DFT results

crystal & system & method & result \\
\hline
beta-silicon nitride & carbon-oxygen pair (C_Si–O_N), q = -1, point group C1 & r²SCAN & mean distance from C to 3 N neighbours (for the defect's C) 1.520 Å; mean distance from O to 2 Si neighbours (for the defect's O) 1.635 Å; net spin moment 0 μB \\
hexagonal boron nitride & carbon replacing boron, at the measured lattice, charge +1, D3h symmetry & HSE06 & mean distance from C to 3 N neighbours (for the defect's C) 1.368 Å \\